First-principles data

When Sr2IrIn8 (P4/mmm) is calculated with r2SCAN, the states at Fermi level with spin-orbit coupling is 0.40 per eV per atom.